Crystal, Symmetry, Functional, Enthalpy of formation [eV atom⁻¹]
SnSiC2, "R3m, rhombohedral", PBE+D3, 0.68